Calculated properties

(110)-oriented monoclinic La3IrPt surface (No. 12), 8.2 Å thick film
functional: HSE
WF: 2.81 eV

(110)-oriented tetragonal Fe2CoPd3 surface (No. 123), 5.6 Å thick film
functional: HSE12s
remark: doubtful: the cells may be in different spin or electronic states, so their differences needn't come from the stated change
WF: 4.27 eV

V8Mo (I4/mmm), (100) surface, 13.4 Å film
functional: GGA-PBEsol
WF: 3.86 eV

(110)-oriented orthorhombic MoPt2 surface (No. 71), 13.5 Å thick film
functional: GGA-PBEsol
WF: 5.30 eV

(100)-oriented tetragonal SrRhCoSi2 surface (No. 119), 8.0 Å thick film
functional: GGA-PBEsol
WF: 3.95 eV

Fe6CoPt2Ni (P4mm), (110) surface, 5.8 Å film
functional: HSEsol
WF: 4.75 eV

(100)-oriented orthorhombic IrGe surface (No. 62), 8.3 Å thick film
functional: r²SCAN
WF: 4.88 eV

(110)-oriented tetragonal Ti2VIr3 surface (No. 123), 8.0 Å thick film
functional: DFT-LDA
WF: 4.61 eV